Crystal  Space group  System  Theory  Static frequency of the lowest optical mode at Γ at 300 K by SCPH in a learned potential [cm⁻¹]
CsFeO2  Pbca, no. 61  temperature: 300  PET-OMat, anharmonic (SCPH), static frequency at 300 K, on a structure that the potential relaxed and DFT didn't  16